DFT results

* δ2-molybdenum mononitride: LDA D(E) averaged from about 0.2 eV below to about 0.2 eV above E_F 0.447 states/eV per atom, average Fermi velocity 7.198 10⁵ m/s
* Mn5Fe (Cm): PBEsol D(E) averaged from about 0.2 eV below to about 0.2 eV above E_F 1.201 states/eV per atom, Hill-averaged shear modulus G_H 156.2 GPa, aggregate Young's modulus Y (VRH) 402.0 GPa, ν (Hill average) 0.287, longitudinal sound speed in the polycrystalline material 7.643 km/s, v_t (polycrystal) 4.177 km/s
* Sc2TaCo (Imm2), -1% biaxial strain in the (010) plane: PBEsol D(E) averaged from about 0.2 eV below to about 0.2 eV above E_F 0.936 states/eV per atom, average Fermi velocity 2.484 10⁵ m/s, E_strain 2.706 meV atom⁻¹, mean biaxial stress (tension positive) -2.451 GPa
* D019 WCo3 (P63/mmc), spin polarisation off: PBEsol D(E) averaged from about 0.2 eV below to about 0.2 eV above E_F 1.010 states/eV per atom, ΔE vs. the FM-initialized calculation 3.39 meV per Co atom
* Cr6GaGe (Pm-3), (001) in-plane biaxial strain of +1.2%: PBEsol D(E) averaged from about 0.2 eV below to about 0.2 eV above E_F 0.773 states/eV per atom, E_strain 4.690 meV atom⁻¹, mean biaxial stress (tension positive) 5.844 GPa
* InPSTe2 (Imm2): r2SCAN (remark: doubtful) D(E) averaged from about 0.2 eV below to about 0.2 eV above E_F 0.291 states/eV per atom
* Y4CuAg2In (R-3m), at the lattice parameters of La4CuAg2In: PBEsol D(E) averaged from about 0.2 eV below to about 0.2 eV above E_F 0.860 states/eV per atom
* Sc4Ru (I4/m): LDA D(E) averaged from about 0.2 eV below to about 0.2 eV above E_F 1.136 states/eV per atom
* TaCo2 (Fd-3m), moments aligned ferromagnetically: PBEsol D(E) averaged from about 0.2 eV below to about 0.2 eV above E_F 1.410 states/eV per atom, spin polarisation near the Fermi level -14.92 %, largest atomic spin magnetic moment 0.282 Bohr magnetons
* Rh4Co2In2BC (I4/mmm): PBEsol+SOC D(E) averaged from about 0.2 eV below to about 0.2 eV above E_F 0.588 states/eV per atom, largest atomic spin magnetic moment 0.468 Bohr magnetons, maximum absolute site-resolved orbital moment m_orb 0.058 Bohr magnetons
* Heusler MnNi2Sb (Fm-3m): r2SCAN D(E) averaged from about 0.2 eV below to about 0.2 eV above E_F 0.491 states/eV per atom, average Fermi velocity 4.844 10⁵ m/s, spin polarisation near the Fermi level -14.45 %, largest atomic spin magnetic moment 3.898 Bohr magnetons
* Au5Zn4Ge (P4/mmm), at 8 GPa: LDA D(E) averaged from about 0.2 eV below to about 0.2 eV above E_F 0.214 states/eV per atom
* SrNiCuSi (R3m): r2SCAN D(E) averaged from about 0.2 eV below to about 0.2 eV above E_F 0.424 states/eV per atom, average Fermi velocity 5.858 10⁵ m/s
* CaLaSe2 (P4/mmm), -1.5% biaxial strain in the (001) plane: HSE06 D(E) averaged from about 0.2 eV below to about 0.2 eV above E_F 0.248 states/eV per atom, average Fermi velocity 9.027 10⁵ m/s, E_strain 6.884 meV atom⁻¹, mean biaxial stress (tension positive) -2.814 GPa
* VNbCN (C2/m): MS-PBEl D(E) averaged from about 0.2 eV below to about 0.2 eV above E_F 0.359 states/eV per atom
* RuPd2Au6 (Immm): PBEsol (remark: doubtful) D(E) averaged from about 0.2 eV below to about 0.2 eV above E_F 0.876 states/eV per atom, largest atomic spin magnetic moment 1.545 Bohr magnetons
* IrCoAl2 (P4/mmm), +3% biaxial strain in the (001) plane: LDA D(E) averaged from about 0.2 eV below to about 0.2 eV above E_F 0.453 states/eV per atom, average Fermi velocity 3.034 10⁵ m/s, largest atomic spin magnetic moment 0.002 Bohr magnetons, spin polarisation near the Fermi level 2.64 %
* lanthanum antimonide (LaSb) (Pm-3m), at the lattice parameters of LaAs: HSE06 D(E) averaged from about 0.2 eV below to about 0.2 eV above E_F 0.501 states/eV per atom, average Fermi velocity 4.966 10⁵ m/s
* Sr2Hg3ZnGa4 (P-4m2): r2SCAN D(E) averaged from about 0.2 eV below to about 0.2 eV above E_F 0.332 states/eV per atom
* YCo2Si2 (I4/mmm), at 10 GPa: r2SCAN+rVV10 D(E) averaged from about 0.2 eV below to about 0.2 eV above E_F 0.435 states/eV per atom
* Ni4InSn2Sb (Pmm2), at the lattice parameters of Au4InSn2Sb: PBEsol (remark: doubtful: a control may not isolate what it is meant to, or may not be quite as described) D(E) averaged from about 0.2 eV below to about 0.2 eV above E_F 0.914 states/eV per atom
* Ta2Se3 (P21/m), +1.5% uniaxial strain along [100], other dimensions held: HSE06 D(E) averaged from about 0.2 eV below to about 0.2 eV above E_F 0.293 states/eV per atom
* CrNbO3 (R-3c): LDA+U D(E) averaged from about 0.2 eV below to about 0.2 eV above E_F 0.549 states/eV per atom, spin polarisation near the Fermi level 57.07 %, largest atomic spin magnetic moment 3.986 Bohr magnetons
* ε-Ti2N (P42/mnm), +4.5% shear strain between [110] and [001]: HSE06 D(E) averaged from about 0.2 eV below to about 0.2 eV above E_F 0.356 states/eV per atom, E_strain 12.89 meV atom⁻¹, shear stress 7.552 GPa
* fcc iron: LDA D(E) averaged from about 0.2 eV below to about 0.2 eV above E_F 2.043 states/eV per atom, average Fermi velocity 2.322 10⁵ m/s, spin polarisation near the Fermi level -13.72 %, largest atomic spin magnetic moment 2.267 Bohr magnetons; vs experiment: ordered moment = 0.7 μB (fcc, for Fe, metastable fcc phase)
* MoPt2 (Immm), (010) in-plane biaxial strain of -2%: PBEsol D(E) averaged from about 0.2 eV below to about 0.2 eV above E_F 0.591 states/eV per atom, average Fermi velocity 5.614 10⁵ m/s, E_strain 18.37 meV atom⁻¹, mean biaxial stress (tension positive) -10.37 GPa
* Zr4PtIn3 (P4/mmm): PBEsol D(E) averaged from about 0.2 eV below to about 0.2 eV above E_F 0.701 states/eV per atom, Hill-averaged shear modulus G_H 52.63 GPa, aggregate Young's modulus Y (VRH) 136.6 GPa, elastic modulus C11 163.9 GPa, elastic modulus C12 73.93 GPa, elastic modulus C13 94.81 GPa
* NaAu3MnTe4 (P-43m), on the lattice of NaAu3TiTe4: r2SCAN (remark: doubtful) D(E) averaged from about 0.2 eV below to about 0.2 eV above E_F 0.449 states/eV per atom
* PtGe3S4 (Pmmm): MS2 D(E) averaged from about 0.2 eV below to about 0.2 eV above E_F 0.325 states/eV per atom
* ScAlSi2 (P-3m1): HSE06 (remark: doubtful: the k-mesh, or the interpolation on it, may be too coarse) D(E) averaged from about 0.2 eV below to about 0.2 eV above E_F 0.196 states/eV per atom
* BaMgAl3 (I-4m2): HISS D(E) averaged from about 0.2 eV below to about 0.2 eV above E_F 0.274 states/eV per atom, Hill-averaged shear modulus G_H 39.73 GPa, aggregate Young's modulus Y (VRH) 93.86 GPa, elastic modulus C11 86.48 GPa, elastic modulus C12 28.47 GPa, elastic modulus C13 29.28 GPa
* V4Al3 (I4/mmm): SCAN D(E) averaged from about 0.2 eV below to about 0.2 eV above E_F 0.555 states/eV per atom